DFT results

* Chevrel-phase Mo6ThS8: an independent-particle absorption spectrum (r2SCAN, shifted to HSE06's gap) independent-particle birefringence Δn in the long-wavelength limit 0.213, polarization anisotropy of the absorption onset 0.00 eV, n(0) (IPA) 3.89, ε_∞ (IPA) 15.12, theoretical maximum solar cell efficiency for a film 100 nm thick 24.6 %, theoretical energy of the absorption threshold above the fundamental gap 0.19 eV